Computed values

compound; symmetry; case; method; remark; result
gas-phase reaction SiF3(OCH2CF3) → SiF3 + OCH2CF3; -; -; ωB97M-V//PBE0-D3(BJ); not checked against measurements; "bond dissociation enthalpy at 298 K 522.7 kJ mol⁻¹; ΔG_rxn at 298 K and 1 bar 468 kJ mol⁻¹; ΔG_rxn at 500 K and 1 bar 428 kJ mol⁻¹; ΔG_rxn at 700 K and 1 bar 388 kJ mol⁻¹"
gas-phase dissociative electron attachment e⁻ + HfBr(NMe2)3 → Hf(NMe2)3⁻ + Br; -; -; ωB97M-V//ωB97X-D3(BJ); not checked against measurements; thermochemical threshold at 0 K 4.90 eV
beta-Si3N4; P63/m; Ge_Si-P_Si, defect charge of -1; r2SCAN; such values missed their lab check; "N 1s binding energy shift from the defect-free crystal in the initial-state approximation, for one atom 3.6 Å from the defect centre (highest value of 3 site types at this distance) -0.24 eV; initial-state Si 2p core-level shift ΔEB with respect to the perfect crystal for the atom at 3.8 Å from the defect centre -0.31 eV; initial-state N 1s core-level shift ΔEB with respect to the perfect crystal for the atom at 4.4 Å from the defect centre -0.75 eV; initial-state N 1s BE shift vs. pristine bulk (one atom at 5.0 Å from the defect center, lower-valued of 2 distinct environments there) -0.86 eV; N 1s BE(defective) − BE(pristine), initial state only, single atom, higher-valued of 2 kinds of site at 5.0 Å from the defect centre -0.73 eV"
unimolecular decomposition of YCl3(C2H4)(g) to YCl2(C2H4)(g) and Cl(g); -; -; r2SCAN-D4//ωB97X-D3(BJ); not checked against measurements; bond dissociation energy at 0 K 4.67 eV
the gas-phase reaction Te(NEtMe)2 → Te(NHMe)(NEtMe) + C2H4; -; -; CCSD(T)//PBE0-D3(BJ); not checked against measurements; one-step enthalpy of the transition state relative to the reactants at 298 K 258.0 kJ mol⁻¹
H2 adsorbed on the Mo(110) surface at an ethylbenzene precoverage of 2.3 nm⁻²; -; 1.75 nm² cell, PhEt: ethylbenzene; r2SCAN+rVV10//rev-vdW-DF2; "the same calculation in rev-vdW-DF2 missed its lab check on clean surfaces; it may split as it lands"; adsorption energy E_ads (negative = bound) -0.53 eV
gas-phase dissociative attachment (e + MoO2Cl(OH) → OH + MoO2Cl⁻); -; -; ωB97M-V//ωB97X-D3(BJ); "not checked against measurements; a ground state's spin is unsure"; thermochemical threshold at 0 K 1.93 eV
InGaZnO4 in the amorphous phase; -; O atom (bonded to 1 In, 1 Ga and 1 Zn at 1.83 to 2.06 Å), sample 6, generated by quenching, no defect introduced; r2SCAN with semicore states; "such values missed their lab check; a learned potential made the glass; the sign means little, as η is near 1"; ¹⁷O C_Q 5.52 MHz
Al-doped polar orthorhombic HfO2 (Pca2₁) with Al on 12.5% of cation sites, compensating vacancies on 3.12% of O sites, and the dopants filling adjacent cation planes normal to b in turn; -; variable-cell relaxation to zero stress, Hf28Al4O62 supercell; r2SCAN+rVV10; -; "mean net Bader charge of Al 2.59 e; mean net Bader charge of Hf 2.73 e; mean net Bader charge of O -1.40 e"
non-crystalline SiCN hydrogenated to 39 at.% H (cell formula Si36N22C28H54); -; one Cl2 molecule, lowest-energy interstitial site of one cell, centre 2.69 Å from the nearest pristine host atom, shortest contact with the host Cl···H 2.37 Å; r2SCAN on r2SCAN+rVV10 geometries; "not checked against measurements; the glass is a bond-switching model; for the intact gas, which may also react with the glass"; energy of solution from the gas phase (negative if energetically favourable) 0.04 eV
gas-phase dissociative ionization e⁻ + Ru(C2Me2)(CO)3 → Ru(CO)3 + MeC≡CMe⁺ + 2 e⁻; -; C2Me2: 2-butyne; B2GP-PLYP-D3(BJ)//ωB97X-D3(BJ); not checked against measurements; thermochemical threshold at 0 K 11.37 eV
Si:Te (Fd-3m, 3.12 at.% substitutional, N_Te = 1.5×10²¹ cm⁻³); -; non-SOC calculation, ordered array of neutral impurities, host at its undoped r2SCAN lattice constants; HSE06 on r2SCAN geometries; "this method missed its lab check; the mass is rough, as the band is strongly mixed"; "optical effective mass of electrons m*_opt 0.361 m₀; unscreened plasma frequency 3.44 eV"